compound & system & method & remark & electronic energy difference (triplet minus quintet) [eV] \\
\hline
gaseous OsCl⁻ & quintet, anion of: osmium monochloride & ωB97M-V//ωB97X-D3(BJ) & the triplet is spin-contaminated, so the true gap may differ much & 0.62 \\
gaseous W(CO)(NH3) & name: ammine(carbonyl)tungsten & B2GP-PLYP-D3(BJ)//ωB97X-D3(BJ) & the triplet is spin-contaminated, so the true gap may differ much & 0.39 \\
gaseous Ru(OH)2 & name: dihydroxoruthenium & PBE0-D3(BJ)//ωB97X-D3(BJ) & - & 0.63 \\
gaseous Fe(acac)⁻ & quintet, anion of: (acetylacetonato)iron & ωB97M-V//ωB97X-D3(BJ) & the triplet is spin-contaminated, so the true gap may differ much & 0.18 \\